DFT results

compound	symmetry	case	method	result
Li2Mg2In3P5	I-4m2	-	r²SCAN+rVV10	formation energy -0.59 eV per atom
LiAu3	Pm-3m	-	DFT (r2SCAN)	density 15.23 g/cm³; energy above competing phases -24 meV/atom; cohesive energy 3.30 eV/atom; states at Fermi level 0.28 per eV per atom
LiThTeF3	P-6m2	start: r²SCAN	G0W0 from r²SCAN	least direct gap by G0W0 from r2SCAN 1.43 eV; excess of the least direct gap over the band gap by G0W0 from r2SCAN 0.39 eV
K3Pd4Au11	P6/mmm, hexagonal	-	DFT (r2SCAN)	phonon-limited resistivity at 300 K 13.9 μΩ cm